Relaxed structures from a DFT study of an In vacancy near the interface of HfO2 on In-terminated InAs(001)

They can include metastable forms and reference structures, such as a clean host or a free molecule. Learned potentials proposed many of the starting structures, and made any amorphous part.

A periodic cell (As80H4Hf84In95O190, net moment 1 μB), relaxed in HSE06:
453
Lattice="12.2171 12.2171 0 -12.2171 12.2171 0 -0.5656 0.4822 28.2393" pbc="T T T"
O -11.339 12.958 0.042
O 0.962 12.917 0.071
In -0.217 2.744 0.225
In 5.899 15.411 0.243
In -6.323 15.514 0.234
In -0.101 14.944 0.298
In -3.631 6.861 0.422
In -3.649 19.093 0.436
In -2.9 11.888 0.459
In 9.282 11.859 0.472
In -9.355 12.351 0.735
In 2.717 6.53 0.778
In 2.869 12.249 0.832
In 2.743 18.744 0.778
As -1.582 7.943 1.637
As -1.586 20.149 1.637
As 1.175 4.612 1.696
As 7.338 17.087 1.727
As -4.852 10.805 1.799
As 7.344 10.758 1.824
As 1.244 16.827 1.767
As -4.903 17.131 1.793
As -7.697 8.023 1.876
As 4.498 8.018 1.877
As -1.814 13.814 1.868
As 10.362 13.804 1.855
As 4.586 13.799 2.021
As -7.666 13.928 1.957
As 1.322 22.909 2.022
As 1.309 10.609 2.131
In -0.374 6.151 3.193
In -0.312 18.43 3.223
In 2.811 3.223 3.261
In 8.989 9.241 3.289
In -3.21 9.281 3.271
In 2.916 15.406 3.296
In 8.803 15.448 3.261
In -3.353 15.503 3.277
In 5.825 6.366 3.45
In -6.25 12.346 3.445
In -0.21 12.325 3.411
In 11.975 12.3 3.359
In 5.872 18.535 3.38
In 2.893 21.49 3.515
In 2.95 9.222 3.621
In 5.943 12.183 3.577
As 1.325 1.656 4.801
As -1.845 4.695 4.811
As -1.74 16.908 4.83
As 1.276 19.89 4.842
As 4.144 4.843 4.929
As 1.3 7.522 4.884
As -4.753 7.813 4.857
As 7.457 7.798 4.925
As -1.765 10.808 4.901
As 10.432 10.807 4.882
As 1.388 13.866 4.851
As 7.432 13.89 4.919
As -4.795 13.978 4.907
As 4.347 16.979 4.87
As -7.794 10.85 4.969
As 4.503 10.62 5.222
In -0.221 3.193 6.263
In -3.297 6.254 6.383
In -6.26 9.311 6.442
In -0.176 9.255 6.381
In 2.864 12.317 6.42
In -9.374 12.4 6.391
In -3.259 12.395 6.416
In 8.972 12.361 6.426
In -0.16 15.397 6.352
In 5.865 15.429 6.392
In -6.369 15.529 6.407
In -3.25 18.428 6.368
In 2.807 18.453 6.424
In -0.208 21.484 6.354
As 2.796 6.325 6.454
In 5.993 8.981 6.853
As 1.31 4.815 7.761
As -1.672 1.694 7.887
As -1.753 7.772 7.893
As 1.397 10.721 7.918
As -1.695 13.902 7.901
As 4.344 13.912 7.933
As -7.881 13.962 7.904
As 7.382 16.977 7.911
As -4.889 17.089 7.926
As -1.739 19.991 7.905
As 4.374 19.997 7.906
As 1.351 23.019 7.869
As -4.75 10.848 7.971
As 7.514 10.839 8.027
As 1.278 16.956 7.959
In 5.797 6.837 9.071
In -3.218 3.257 9.344
In -3.267 15.511 9.314
In 2.897 3.382 9.406
In -0.179 6.356 9.449
In 3.049 9.128 9.365
In -9.337 9.312 9.449
In -0.182 12.276 9.375
In -12.358 12.353 9.382
In -6.351 12.402 9.39
In 5.891 12.376 9.427
In -3.229 9.272 9.491
In 2.827 15.444 9.465
In -0.22 18.537 9.485
In 5.866 18.496 9.47
In -3.156 21.522 9.542
As 1.328 1.771 10.845
As 4.389 5.099 10.782
As -4.784 13.978 10.792
As 7.47 13.951 10.82
As -1.767 4.818 10.918
As 1.267 13.866 10.902
As -1.816 17.023 10.946
As -4.812 7.775 11.027
As 1.34 7.867 11.011
As -1.592 10.714 10.979
As -7.801 10.834 10.957
As 4.432 10.791 10.953
As 4.296 17.035 11.012
As -4.798 20.035 11.001
As 1.335 20.058 11.033
As -1.505 22.975 10.996
In -3.281 12.308 12.165
In 8.982 12.296 12.186
In -6.255 15.68 12.184
In -9.376 12.424 12.347
In 5.989 15.522 12.324
In -0.261 3.234 12.365
In 2.823 12.326 12.357
In -0.295 15.422 12.36
In -3.271 6.288 12.584
In 2.811 6.361 12.574
In -6.277 9.347 12.583
In 5.985 9.367 12.588
In -3.306 18.517 12.576
In 2.789 18.561 12.634
In -0.029 9.352 12.747
In 0.009 21.584 12.762
As -7.699 13.995 13.589
As -1.989 13.921 13.728
As 4.483 13.883 13.655
As 10.259 13.944 13.723
As -4.531 10.844 13.899
As 7.727 10.845 13.926
As 1.263 4.64 13.993
As 1.234 16.824 14.002
As -4.887 16.93 14.094
As 7.355 16.915 14.115
As -1.646 7.675 14.172
As -7.923 7.96 14.176
As 4.304 7.971 14.153
As 1.504 11.045 14.225
As -10.681 11.092 14.207
As -1.642 19.9 14.151
In -6.251 12.414 15.087
In 5.989 12.373 15.124
In -9.129 15.407 15.207
In 3.081 15.391 15.213
In -0.38 0.44 15.294
In -0.395 12.648 15.296
In -0.681 5.561 15.511
In -3.692 14.966 15.48
In 8.546 14.96 15.488
In -0.703 17.777 15.502
In -6.631 18.325 15.476
In 5.596 18.308 15.482
In -2.841 9.51 15.637
In -2.817 21.719 15.647
In 3.238 9.719 15.938
In -8.974 9.754 15.935
O -1.159 10.811 16.034
O -1.134 23.031 16.024
O -2.113 4.146 16.113
O 3.922 4.914 16.06
O -2.136 16.365 16.11
O 3.925 17.119 16.054
O 5.147 10.829 16.223
O -7.078 10.871 16.21
O -5.548 13.937 16.425
O 6.681 13.925 16.437
O -9.508 13.961 16.577
O 2.691 13.956 16.59
O -0.147 1.983 16.791
O -0.164 14.193 16.793
H -3.992 9.325 16.903
H 8.258 9.313 16.922
O 9.413 13.947 17.181
O -2.82 13.952 17.185
O 1.574 9.281 17.305
O 1.586 21.508 17.296
O 5.63 6.339 17.631
O -1.299 8.354 17.594
O 5.626 18.553 17.632
O -1.287 20.573 17.589
O -0.425 5.381 17.685
O -3.779 6.545 17.66
Hf -0.277 10.112 17.728
O -0.431 17.595 17.679
O -3.772 18.763 17.654
Hf -0.267 22.335 17.723
Hf -1.5 3.236 17.819
O -8.078 9.081 17.795
O 4.128 9.067 17.805
Hf -1.511 15.455 17.817
Hf -10.752 13.923 18.017
Hf 1.447 13.917 18.026
Hf 3.875 5.307 18.066
Hf 3.871 17.517 18.063
Hf -6.531 10.389 18.166
Hf 5.679 10.375 18.177
O -11.415 11.957 18.3
O 0.789 11.952 18.307
Hf -6.367 14.05 18.27
Hf 5.847 14.043 18.272
O -7.512 15.595 18.315
O 4.702 15.59 18.314
O 2.288 3.934 18.549
Hf -1.975 6.729 18.503
O -4.677 11.412 18.517
O 7.537 11.405 18.515
O -7.299 12.307 18.494
O 4.915 12.3 18.495
O 2.285 16.152 18.55
Hf -1.969 18.948 18.497
O -2.099 10.906 18.61
O 10.122 10.906 18.596
O 2.298 6.553 18.688
O 2.3 18.771 18.681
Hf -3.133 12.727 18.794
Hf 9.083 12.723 18.788
Hf -5.135 6.822 18.989
O -5.298 8.901 18.974
O 6.916 8.895 18.981
Hf -5.127 19.035 18.985
O -2.468 4.592 19.14
Hf 2.577 8.692 19.078
O -2.469 16.813 19.141
Hf 2.588 20.912 19.069
O 0.116 3.098 19.196
O 0.109 15.318 19.197
O -4.657 14.257 19.264
O 7.561 14.254 19.261
Hf 0.776 5.17 19.434
Hf 0.776 17.387 19.432
O -2.181 2.128 19.636
O -2.183 14.348 19.639
O 0.464 9.62 19.671
Hf -3.579 9.976 19.722
Hf 8.643 9.971 19.712
O -9.599 13.537 19.667
O 2.61 13.538 19.671
O 0.473 21.838 19.665
O -9.309 10.603 19.756
O 2.9 10.604 19.76
O -3.2 7.79 19.864
O -3.196 20.006 19.86
O 4.357 5.143 20.043
O -0.464 6.859 19.979
O 4.357 17.36 20.041
O -0.46 19.077 19.973
O -4.974 5.09 20.081
O -4.975 17.308 20.08
O -7.885 7.936 20.185
O 4.327 7.937 20.192
O -6.869 10.473 20.231
O 5.339 10.469 20.239
Hf -8.728 15.454 20.223
Hf 3.487 15.452 20.222
Hf -3.747 15.733 20.317
Hf 8.47 15.729 20.313
Hf -10.997 11.501 20.392
Hf 1.212 11.5 20.4
O -7.156 14.123 20.424
O 5.057 14.119 20.423
Hf -7.976 12.143 20.455
Hf 4.234 12.14 20.457
O -0.486 12.533 20.597
O 11.736 12.53 20.586
O -3.212 11.856 20.734
O 9.013 11.852 20.719
O 2.141 4.911 20.985
O 2.14 17.128 20.984
Hf -0.682 2.382 21.101
O 1.829 7.864 21.103
Hf -0.689 14.604 21.108
O 1.834 20.081 21.096
O -2.004 9.541 21.239
O -1.997 21.757 21.229
Hf -0.067 8.423 21.262
Hf -0.062 20.641 21.256
O -0.292 4.539 21.395
Hf 3.456 6.525 21.414
O -0.292 16.761 21.401
Hf 3.456 18.742 21.41
O -5.348 7.321 21.47
Hf -6.61 8.923 21.498
Hf 5.609 8.919 21.5
O -5.341 19.538 21.474
O -4.553 9.777 21.7
O 7.67 9.778 21.693
O 1.215 2.527 21.84
O -9.577 12.184 21.812
O 2.634 12.188 21.817
O -6.422 12.357 21.914
O 5.795 12.354 21.911
O 1.205 14.743 21.854
O -2.498 3.247 21.978
Hf -3.352 7.968 22.013
O -5.252 15.52 22.027
O -2.498 15.474 21.982
O 6.965 15.517 22.025
Hf -3.346 20.186 22.01
O -3.346 5.868 22.052
Hf -1.656 11.517 22.089
Hf 10.565 11.515 22.079
O -3.342 18.087 22.051
O 0.385 10.448 22.17
O 0.39 22.665 22.166
Hf -5.322 5.316 22.323
O -8.492 15.126 22.268
O 3.722 15.124 22.267
Hf -5.317 17.537 22.331
O -7.223 17.843 22.511
O 4.992 17.842 22.517
Hf -6.709 14.191 22.598
Hf 5.505 14.185 22.597
O -1.051 1.175 22.704
O -1.368 7.458 22.654
O -1.073 13.397 22.707
O -1.36 19.677 22.651
Hf -1.663 5.101 22.807
O -7.999 8.07 22.777
O 4.221 8.067 22.782
Hf -1.665 17.316 22.816
Hf 1.414 4.468 22.875
Hf 1.409 16.689 22.878
O -6.644 10.112 23.238
O 5.58 10.108 23.238
Hf -5.082 11.416 23.181
Hf 7.14 11.413 23.174
Hf -9.9 13.673 23.22
Hf 2.315 13.676 23.231
O 2.724 5.891 23.305
O 2.721 18.112 23.304
O -3.194 12.245 23.431
O 9.022 12.257 23.396
O 0.076 5.628 23.828
O 0.074 17.842 23.842
O -3.62 8.067 23.978
Hf -2.386 14.156 24.012
Hf 9.825 14.16 23.979
O -3.616 20.285 23.975
O -1.386 22.843 24.049
O -1.149 3.519 24.128
O -1.382 10.62 24.06
O -8.141 13.278 24.099
O -5.526 13.288 24.096
O 4.085 13.276 24.091
O 6.695 13.283 24.093
O -1.151 15.734 24.143
O 1.88 3.165 24.316
O -5.352 5.341 24.342
O 0.994 12.639 24.345
O 1.878 15.391 24.321
O -5.363 17.57 24.343
Hf 4.519 6.157 24.423
Hf 0.717 10.594 24.378
O -11.202 12.64 24.355
Hf 4.508 18.377 24.426
Hf 0.708 22.81 24.378
Hf -7.965 9.259 24.563
Hf 4.258 9.261 24.564
O -2.394 5.743 24.684
O 0.377 8.589 24.707
O -9.485 10.583 24.719
O 2.738 10.588 24.71
O -2.398 17.965 24.684
O 0.378 20.806 24.714
Hf -1.634 7.834 24.803
Hf -1.629 20.046 24.8
O -3.846 15.238 24.906
O 8.378 15.232 24.903
O -4.476 10.534 24.981
O 7.753 10.537 24.974
O -6.467 7.823 25.063
O 5.755 7.827 25.066
O 3.185 7.656 25.27
O 3.179 19.871 25.268
O -8.095 16.77 25.412
O 4.116 16.784 25.434
O -1.576 13.152 25.541
O 10.622 13.16 25.525
Hf -0.64 4.813 25.71
Hf -4.744 8.575 25.731
Hf 7.479 8.576 25.73
Hf -2.615 11.196 25.666
Hf 9.609 11.197 25.673
Hf -0.654 17.021 25.732
Hf -3.975 4.869 25.879
Hf -3.966 17.091 25.894
O -2.532 9.128 26.048
Hf -8.318 12.251 26.003
Hf 3.904 12.262 26.003
Hf -5.219 14.038 25.968
Hf 7.006 14.029 25.962
O -2.524 21.342 26.044
Hf 1.341 7.373 26.106
O -7.197 10.431 26.072
O 5.025 10.438 26.07
Hf 1.337 19.579 26.112
O 1.365 5.343 26.181
O -0.69 6.821 26.243
O 1.355 17.546 26.212
O -0.693 19.035 26.246
Hf 2.535 3.676 26.283
O 0.24 11.104 26.339
Hf -11.883 13.222 26.293
Hf 0.361 13.205 26.309
Hf 2.537 15.883 26.289
O 0.199 23.328 26.325
O 2.422 13.666 26.43
O -9.8 13.662 26.498
O 0.255 3.124 26.565
O -4.139 6.746 26.631
O 0.244 15.324 26.601
O -4.151 18.967 26.645
O -3.994 12.707 26.666
O 8.215 12.695 26.675
O -6.94 13.461 26.686
O 5.279 13.473 26.699
O -2.188 4.336 26.966
O 6.904 15.841 26.982
O -5.323 15.855 26.989
O -2.207 16.57 26.965
H 2.872 6.709 27.436
H 2.886 18.91 27.433
O -5.308 8.889 27.674
O 6.905 8.899 27.669
O -2.115 11.167 27.686
O 10.074 11.155 27.69
O 0.989 8.444 27.76
O 0.992 20.649 27.762
O -8.708 11.512 27.878
O 3.491 11.497 27.868
O 3.394 16.169 28.001
O -8.83 16.274 27.977
In -0.389 10.023 28.201
In -7.039 10.116 28.229
In 5.175 10.116 28.222
In -0.409 22.228 28.191

A periodic cell (As80H4Hf84In95O190, charge -1), relaxed in HSE06:
453
Lattice="12.2171 12.2171 0 -12.2171 12.2171 0 -0.5656 0.4822 28.2393" pbc="T T T"
O -11.304 12.964 0.047
O 0.945 12.93 0.066
In -6.308 15.519 0.247
In 5.907 15.489 0.239
In -0.16 2.761 0.259
In -0.135 14.971 0.28
In -3.627 6.878 0.421
In -3.598 19.109 0.417
In -2.908 11.893 0.461
In 9.313 11.895 0.462
In 2.727 6.538 0.792
In -9.343 12.341 0.765
In 2.876 12.288 0.801
In 2.737 18.755 0.78
As -1.586 7.957 1.629
As -1.559 20.18 1.634
As 1.19 4.638 1.743
As -4.85 4.898 1.742
As -4.832 17.135 1.75
As -4.857 10.807 1.797
As 7.372 10.795 1.797
As 1.223 16.849 1.757
As -7.7 8.03 1.878
As 4.531 8.025 1.863
As -1.818 13.819 1.865
As 10.387 13.831 1.86
As -7.654 13.93 1.966
As 4.574 13.885 1.956
As 1.308 10.646 2.102
As 1.316 22.929 2.056
In -0.357 6.216 3.234
In -0.315 18.45 3.233
In 2.838 3.241 3.306
In -3.208 9.29 3.272
In 9.022 9.285 3.279
In 2.904 15.444 3.287
In -3.342 15.505 3.286
In 8.872 15.507 3.292
In -6.332 6.339 3.386
In 5.922 6.386 3.403
In -0.216 12.336 3.413
In 12.006 12.365 3.403
In -6.243 12.344 3.455
In 5.988 12.318 3.466
In 2.9 21.501 3.527
In 2.982 9.268 3.578
As 4.377 4.782 4.827
As 1.263 7.675 4.814
As 1.361 13.915 4.834
As -1.764 16.945 4.841
As 1.32 1.726 4.864
As -1.767 4.703 4.857
As -4.739 7.821 4.867
As 7.489 7.863 4.9
As -1.777 10.826 4.899
As 10.452 10.842 4.884
As 7.465 13.938 4.905
As -4.766 13.956 4.909
As 4.351 16.995 4.867
As 1.278 19.901 4.852
As 4.482 10.84 5.034
As -7.79 10.857 4.983
In -3.252 6.266 6.381
In -6.248 9.318 6.448
In -0.198 9.261 6.373
In -9.363 12.432 6.395
In -3.256 12.384 6.429
In 2.842 12.379 6.401
In 8.981 12.389 6.43
In -0.183 15.427 6.353
In -6.343 15.482 6.421
In 5.883 15.451 6.388
In -3.274 18.476 6.386
In 2.811 18.461 6.43
In -0.2 21.51 6.359
In -0.101 3.323 6.465
In 5.916 9.232 6.59
As 1.499 5.019 7.678
As 4.216 7.556 7.658
As -1.666 1.701 7.886
As -1.714 7.751 7.924
As 1.379 10.764 7.888
As -1.678 13.891 7.904
As 4.349 13.932 7.923
As -7.896 13.979 7.943
As -4.823 17.016 7.935
As 7.405 16.987 7.907
As -1.725 19.995 7.907
As 4.382 19.999 7.91
As 1.356 23.036 7.874
As -4.743 10.843 7.991
As 7.495 10.841 7.985
As 1.279 16.962 7.962
In 2.728 3.395 9.345
In 2.987 9.168 9.334
In -3.23 15.471 9.341
In -3.212 3.246 9.351
In -0.11 6.214 9.39
In 5.787 6.386 9.385
In -9.34 9.314 9.443
In -0.167 12.28 9.377
In -6.362 12.4 9.393
In 5.877 12.363 9.407
In -0.182 24.549 9.392
In -3.204 9.251 9.485
In 2.83 15.448 9.468
In -0.22 18.532 9.495
In 5.882 18.493 9.465
In -3.212 21.483 9.504
As -4.766 13.939 10.809
As 7.454 13.936 10.809
As 1.298 1.716 10.866
As -1.776 4.813 10.93
As 4.412 10.767 10.925
As 1.279 13.867 10.91
As 4.299 4.844 10.968
As -4.801 7.77 11.03
As 1.346 7.826 10.982
As -1.568 10.699 10.976
As -7.798 10.819 10.963
As -1.804 17.012 10.965
As 4.304 17.038 11.011
As -4.814 19.979 11.011
As 1.335 20.056 11.035
As -1.557 22.928 10.98
In -3.257 12.277 12.168
In 8.964 12.281 12.176
In -9.397 12.384 12.348
In -6.251 15.541 12.285
In 5.99 15.513 12.32
In -0.282 3.207 12.358
In 2.834 12.309 12.35
In -0.282 15.413 12.374
In -3.265 6.275 12.583
In 2.796 6.346 12.594
In -6.27 9.333 12.58
In 5.952 9.33 12.567
In -3.304 18.497 12.595
In 2.793 18.558 12.632
In 0.006 9.317 12.715
In -0.018 21.569 12.753
As -7.726 13.901 13.658
As -1.98 13.907 13.732
As 4.483 13.874 13.651
As 10.242 13.917 13.728
As -4.518 10.82 13.903
As 7.699 10.819 13.902
As 1.243 4.616 13.998
As 1.242 16.823 14.01
As -4.882 16.899 14.114
As 7.354 16.906 14.117
As -1.631 7.668 14.162
As -7.919 7.95 14.179
As 4.297 7.95 14.167
As 1.511 11.027 14.218
As -10.699 11.059 14.214
As -1.649 19.887 14.164
In -6.233 12.368 15.114
In 5.986 12.362 15.119
In -9.145 15.393 15.211
In 3.083 15.38 15.212
In -0.386 0.425 15.294
In -0.381 12.634 15.291
In -0.687 5.549 15.507
In 8.542 14.949 15.487
In -3.68 14.951 15.486
In -0.696 17.773 15.508
In -6.629 18.302 15.476
In 5.598 18.296 15.48
In -2.83 9.497 15.625
In -2.839 21.723 15.629
In -8.981 9.731 15.938
In 3.24 9.714 15.937
O -1.152 10.803 16.036
O -1.151 23.022 16.032
O -2.121 4.139 16.118
O 3.92 4.898 16.062
O -2.122 16.355 16.114
O 3.927 17.108 16.057
O -7.07 10.829 16.224
O 5.148 10.824 16.228
O -5.537 13.91 16.438
O 6.678 13.91 16.438
O 2.7 13.947 16.594
O -9.519 13.953 16.59
O -0.158 1.969 16.796
O -0.158 14.184 16.794
H -3.959 9.313 16.913
H 8.261 9.315 16.926
O -2.814 13.944 17.19
O 9.404 13.942 17.189
O 1.578 9.276 17.308
O 1.579 21.497 17.303
O 5.63 6.33 17.633
O -1.289 8.347 17.601
O 5.629 18.546 17.633
O -1.286 20.563 17.602
O -0.427 5.375 17.688
O -3.775 6.539 17.661
Hf -0.275 10.107 17.729
O -0.427 17.592 17.686
O -3.773 18.757 17.66
Hf -0.275 22.325 17.726
Hf -1.505 3.23 17.821
O -8.086 9.065 17.804
O 4.13 9.062 17.808
Hf -1.504 15.445 17.819
Hf -10.764 13.912 18.025
Hf 1.451 13.909 18.025
Hf 3.874 5.298 18.065
Hf 3.873 17.512 18.063
Hf -6.536 10.372 18.177
Hf 5.679 10.37 18.179
O -11.42 11.946 18.306
O 0.795 11.946 18.309
Hf -6.369 14.039 18.272
Hf 5.847 14.037 18.272
O -7.512 15.586 18.315
O 4.704 15.584 18.315
Hf -1.971 6.723 18.505
O -4.679 11.401 18.522
O 7.537 11.4 18.522
O -7.301 12.296 18.497
O 4.915 12.294 18.499
Hf -1.97 18.941 18.505
O 2.287 3.93 18.552
O -2.096 10.903 18.611
O 10.122 10.903 18.607
O 2.286 16.147 18.55
O 2.3 6.548 18.689
O 2.301 18.765 18.685
Hf -3.135 12.72 18.796
Hf 9.081 12.72 18.795
Hf -5.131 6.814 18.988
O -5.299 8.891 18.979
O 6.917 8.89 18.983
Hf -5.131 19.03 18.987
O -2.468 4.587 19.145
Hf 2.579 8.688 19.078
O -2.467 16.804 19.143
Hf 2.581 20.905 19.075
O 0.113 3.094 19.199
O 0.112 15.311 19.198
O 7.558 14.249 19.266
O -4.658 14.25 19.267
Hf 0.777 5.166 19.434
Hf 0.776 17.382 19.433
O -2.183 2.123 19.643
O -2.182 14.34 19.643
O 0.467 9.617 19.673
Hf -3.576 9.969 19.719
Hf 8.642 9.968 19.717
O -9.603 13.53 19.671
O 2.612 13.532 19.673
O 0.47 21.834 19.67
O -9.312 10.598 19.76
O 2.904 10.598 19.763
O -3.197 7.787 19.864
O -3.196 20.004 19.863
O 4.359 5.136 20.043
O -0.461 6.855 19.982
O 4.358 17.354 20.04
O -0.46 19.072 19.981
O -4.973 5.086 20.082
O -4.971 17.304 20.081
O -7.884 7.932 20.19
O 4.333 7.931 20.192
O -6.873 10.466 20.24
O 5.342 10.466 20.243
Hf -8.729 15.448 20.222
Hf 3.486 15.447 20.223
Hf -3.746 15.726 20.318
Hf 8.469 15.725 20.317
Hf -10.999 11.496 20.396
Hf 1.216 11.496 20.399
O -7.159 14.116 20.425
O 5.056 14.116 20.426
Hf -7.979 12.137 20.458
Hf 4.236 12.137 20.46
O -0.482 12.529 20.596
O 11.737 12.53 20.592
O -3.209 11.851 20.734
O 9.009 11.85 20.73
O 2.143 4.908 20.985
O 2.142 17.125 20.983
Hf -0.683 2.383 21.105
O 1.833 7.862 21.103
Hf -0.685 14.599 21.107
O 1.834 20.079 21.1
O -2 9.539 21.238
O -1.998 21.756 21.236
Hf -0.062 8.421 21.264
Hf -0.062 20.639 21.263
O -0.29 4.539 21.397
Hf 3.459 6.52 21.411
O -0.29 16.756 21.398
Hf 3.459 18.738 21.409
O -5.342 7.318 21.473
Hf -6.607 8.917 21.502
Hf 5.611 8.916 21.503
O -5.34 19.535 21.476
O -4.549 9.775 21.698
O 7.67 9.775 21.696
O 1.215 2.526 21.843
O -9.578 12.182 21.817
O 2.636 12.184 21.819
O 1.212 14.741 21.847
O -6.42 12.353 21.914
O 5.796 12.353 21.913
O -2.497 3.25 21.982
Hf -3.347 7.967 22.014
O -5.25 15.517 22.027
O -2.496 15.468 21.983
O 6.966 15.516 22.026
Hf -3.345 20.184 22.012
O -3.342 5.869 22.052
Hf -1.652 11.515 22.088
Hf 10.567 11.516 22.084
O -3.339 18.085 22.051
O 0.388 10.446 22.171
O 0.39 22.664 22.169
Hf -5.317 5.316 22.327
O -8.491 15.127 22.267
O 3.723 15.127 22.268
Hf -5.315 17.534 22.33
O -7.22 17.842 22.512
O 4.995 17.841 22.511
Hf -6.709 14.187 22.597
Hf 5.505 14.186 22.597
O -1.056 1.177 22.706
O -1.363 7.459 22.656
O -1.062 13.394 22.708
O -1.361 19.676 22.655
Hf -1.661 5.102 22.811
O -7.995 8.066 22.781
O 4.223 8.066 22.784
Hf -1.661 17.316 22.813
Hf 1.415 4.47 22.876
Hf 1.413 16.687 22.876
O -6.638 10.109 23.24
O 5.581 10.108 23.24
Hf -5.077 11.416 23.178
Hf 7.142 11.416 23.174
Hf -9.897 13.676 23.223
Hf 2.317 13.676 23.228
O 2.725 5.894 23.302
O 2.724 18.111 23.3
O -3.191 12.25 23.422
O 9.025 12.256 23.41
O 0.079 5.63 23.83
O 0.078 17.844 23.834
O -3.616 8.073 23.977
Hf -2.384 14.158 24.003
Hf 9.829 14.163 23.991
O -3.614 20.287 23.976
O -1.145 3.521 24.133
O -1.381 10.624 24.058
O -8.134 13.278 24.093
O -5.518 13.29 24.091
O 4.084 13.278 24.09
O 6.698 13.289 24.09
O -1.144 15.734 24.138
O -1.38 22.85 24.054
O 1.882 3.17 24.317
O -5.353 5.352 24.34
O 1.876 15.389 24.318
O -5.351 17.569 24.342
Hf 4.515 6.162 24.421
Hf 0.716 10.597 24.385
O -11.203 12.645 24.351
O 1.006 12.642 24.353
Hf 4.515 18.378 24.419
Hf 0.714 22.817 24.384
Hf -7.961 9.26 24.565
Hf 4.259 9.262 24.566
O -2.39 5.751 24.681
O 0.38 8.593 24.713
O -9.48 10.586 24.712
O 2.739 10.588 24.713
O -2.39 17.964 24.683
O 0.376 20.811 24.714
Hf -1.63 7.838 24.805
Hf -1.63 20.05 24.805
O -3.837 15.242 24.902
O 8.379 15.242 24.898
O -4.472 10.541 24.979
O 7.75 10.542 24.974
O -6.465 7.825 25.064
O 5.754 7.826 25.067
O 3.183 7.658 25.269
O 3.181 19.872 25.266
O -8.091 16.772 25.403
O 4.124 16.772 25.406
O -1.575 13.159 25.537
O 10.636 13.165 25.529
Hf -0.639 4.818 25.716
Hf -4.743 8.581 25.73
Hf 7.478 8.583 25.727
Hf -2.611 11.202 25.669
Hf 9.608 11.205 25.669
Hf -0.642 17.027 25.723
Hf -3.964 4.877 25.885
Hf -3.963 17.094 25.89
O -2.528 9.134 26.047
Hf -8.316 12.257 26.003
Hf 3.903 12.259 26.003
Hf -5.215 14.043 25.963
Hf 7.005 14.041 25.96
O -2.525 21.351 26.042
Hf 1.342 7.378 26.119
O -7.198 10.433 26.072
O 5.027 10.435 26.072
Hf 1.34 19.59 26.114
O 1.368 5.348 26.187
O -0.688 6.826 26.246
O 1.364 17.556 26.194
O -0.689 19.038 26.247
Hf 2.543 3.682 26.284
O 0.231 11.111 26.337
Hf -11.868 13.23 26.299
Hf 0.359 13.216 26.31
Hf 2.544 15.894 26.285
O 0.228 23.337 26.332
O -9.791 13.676 26.475
O 2.427 13.676 26.452
O 0.258 3.132 26.577
O -4.137 6.756 26.627
O 0.252 15.336 26.597
O -4.13 18.976 26.627
O -3.99 12.715 26.662
O 8.226 12.713 26.661
O -6.933 13.459 26.683
O 5.285 13.463 26.685
O -2.191 4.351 26.961
O -5.316 15.858 26.982
O 6.902 15.856 26.977
O -2.193 16.57 26.967
H 2.869 6.717 27.441
H 2.876 18.928 27.431
O -5.31 8.9 27.668
O 6.923 8.903 27.666
O -2.123 11.175 27.684
O 10.093 11.174 27.68
O 0.991 8.452 27.767
O 0.995 20.668 27.759
O -8.712 11.518 27.875
O 3.498 11.506 27.869
O -8.81 16.276 27.97
O 3.404 16.263 27.975
In -0.4 10.024 28.208
In -7.042 10.119 28.23
In 5.188 10.121 28.227
In -0.389 22.254 28.203
